DFT results

Compound  Case  Theory  Remark  Arrhenius activation energy of the surface reaction starting from the adsorbed state at 400 °C [eV]  log10 of the first-order pre-exponential factor for reaction of the adsorbed species in s⁻¹ at 400 °C  log10 of the surface reaction rate constant relative to the adsorbed state, k in s⁻¹, T = 400 °C  log10 k_r (reverse reaction, k_r in s⁻¹) at 400 °C  log10 of the reactive sticking coefficient at 400 °C
Ru(0001) (clean surface)  reaction MoCl5 → MoCl4* + Cl* at a full inhibitor layer of 3-hexyne (bound by hexyne → C6H9* + ½ H2; 3.2 per nm²), less one molecule per cell,, 1.57 nm² cell, gas at 10 Pa  transition-state theory on r²SCAN+rVV10  not checked against measurements; an unconfirmed saddle; with estimated vibrations  0.59  13.2  8.8  0.1  0.0